Sr3AsBrCl2 (P4/mmm) | r2SCAN+rVV10 | formation energy -2.3 eV per atom
K2CaCr2O8·2H2O (P-1, triclinic) | r2SCAN | formation energy -1.9 eV per atom
Mn3Zn22 (C2/m, monoclinic) | r2SCAN | formation energy 0.0 eV per atom
VNi5Pt6 (Cmmm, orthorhombic) | r2SCAN | formation energy -0.3 eV per atom